crystal & case & theory & remark & result \\
\hline
clean amorphous HfO$_2$ & surface Hf atom (bonded to 5 O, and to Cl of the adsorbate; 1.9 Å below the adsorbate-free surface's top heavy atom) beside reacted HfCl4 (split into Cl3Hf (on Hf and O) and Cl (on Hf)), 0.84 nm⁻² coverage & r2SCAN ΔSCF on r2SCAN+rVV10 geometries & its lab check passed, but had no case like this; one small patch, and a learned potential made the glass; its calibration, in a metal, may not carry over; other products may be lower; less sure for a transition metal in a compound & BE(Hf 4f7/2) relative to E$_{vac}$ of the surface prior to adsorption (single-line experimental calibration) 21.62 eV \\
bare GaAs(110) & Hf atom (bonded to 4 N, and to As of the surface) of intact adsorbed Hf(NMe2)4, coverage 0.74 per nm² & r2SCAN ΔSCF on r2SCAN+rVV10 geometries & its lab check passed, but had no case like this; its calibration, in a metal, may not carry over; less sure for a transition metal in a compound & BE(Hf 4f7/2) relative to E$_{vac}$ of the surface prior to adsorption (single-line experimental calibration) 20.97 eV \\
bare (110)-oriented molybdenum surface & Hf atom (bonded to 4 N) of intact adsorbed Hf(NEtMe)4, 0.65 nm⁻² coverage & PBEsol ΔSCF on r2SCAN+rVV10 geometries & its lab check passed, but had no case like this; its calibration, in a metal, may not carry over; less sure for a transition metal in a compound & BE(Hf 4f7/2) relative to the Fermi edge with single-line experimental calibration 15.12 eV \\
bare (111)-oriented platinum surface & Hf atom (bonded to 3 N and 5 C) of intact adsorbed HfCp(NMe2)3, 0.94 nm⁻² coverage & r2SCAN ΔSCF on r2SCAN+rVV10 geometries & its lab check passed, but had no case like this; its calibration, in a metal, may not carry over; less sure for a transition metal in a compound & BE(Hf 4f7/2) relative to the Fermi edge with single-line experimental calibration 16.19 eV \\
pristine Si$_{0.5}$Ge$_{0.5}$(100) with buckled dimers in a p(2×2) arrangement & Hf atom (bonded to 4 Cl, and to 2 Ge of the surface) of intact adsorbed HfCl4, 0.82 nm⁻² coverage & PBEsol ΔSCF on r2SCAN+rVV10 geometries & its lab check passed, but had no case like this; one random arrangement of the alloy; its calibration, in a metal, may not carry over; less sure, as electrons probably drifted into a level that the hole pulls down; less sure for a transition metal in a compound & BE(Hf 4f7/2) relative to E$_{vac}$ of the surface prior to adsorption (single-line experimental calibration) 21.65 eV \\
bare β-Si3N4(0001) & Hf atom (in C11H22HfN3; bonded to 3 N and 5 C, and to N of the surface) of reacted HfCp(NMe2)3 (split into C11H22HfN3 (on N and Si) and H (on N)), coverage 0.67 per nm² & r2SCAN ΔSCF on r2SCAN+rVV10 geometries & its lab check passed, but had no case like this; the surface is metastable, as it has a lower form; its calibration, in a metal, may not carry over; other products may be lower; less sure for a transition metal in a compound & BE(Hf 4f7/2) relative to E$_{vac}$ of the surface prior to adsorption (single-line experimental calibration) 22.14 eV \\
amorphous SiO2 with 4.1 F per nm² & Hf atom (bonded to 4 N, and to O of the surface) of intact adsorbed Hf(NEt2)4, coverage 0.69 per nm² & PBEsol ΔSCF on r2SCAN+rVV10 geometries & its lab check passed, but had no case like this; one small patch, and a learned potential made the glass; the surface is metastable, as it has a lower form; its calibration, in a metal, may not carry over; less sure for a transition metal in a compound & BE(Hf 4f7/2) relative to E$_{vac}$ of the surface prior to adsorption (single-line experimental calibration) 20.83 eV \\
clean diamond(100)-(2×1) surface with symmetric dimers & Hf atom (bonded to 4 Cl, and to C of the surface) of intact adsorbed HfCl4, 0.99 nm⁻² coverage & HSE06 ΔSCF on r2SCAN+rVV10 geometries & its lab check passed, but had no case like this; a lower magnetic state wasn't used; its calibration, in a metal, may not carry over; less sure, as electrons probably drifted into a level that the hole pulls down; less sure for a transition metal in a compound & BE(Hf 4f7/2) relative to E$_{vac}$ of the surface prior to adsorption (single-line experimental calibration) 22.55 eV \\
bare anatase-phase TiO$_2$ (101) substrate & Hf atom (bonded to 4 I, and to 2 O of the surface) of intact adsorbed HfI4, 0.86 nm⁻² coverage & HSE06 ΔSCF on r2SCAN+rVV10 geometries & its lab check passed, but had no case like this; its calibration, in a metal, may not carry over; less sure for a transition metal in a compound & BE(Hf 4f7/2) relative to E$_{vac}$ of the surface prior to adsorption (single-line experimental calibration) 22.05 eV \\
La$_2$O$_3$(0001) (hexagonal phase, clean surface) & Hf atom (bonded to 4 Cl, and to O of the surface) of intact adsorbed HfCl4, 0.83 nm⁻² coverage & HSE06 ΔSCF on r2SCAN+rVV10 geometries & its lab check passed, but had no case like this; its calibration, in a metal, may not carry over; a little less sure, as it converged slowly; less sure for a transition metal in a compound & BE(Hf 4f7/2) relative to E$_{vac}$ of the surface prior to adsorption (single-line experimental calibration) 21.67 eV \\
bare (111)-oriented palladium surface & Hf atom (bonded to 4 N, and to 2 Pd of the surface) of intact adsorbed Hf(NMe2)4, 0.95 nm⁻² coverage & RPBE ΔSCF on r2SCAN+rVV10 geometries & its lab check passed, but had no case like this; its calibration, in a metal, may not carry over; less sure for a transition metal in a compound & BE(Hf 4f7/2) relative to the Fermi edge with single-line experimental calibration 15.05 eV \\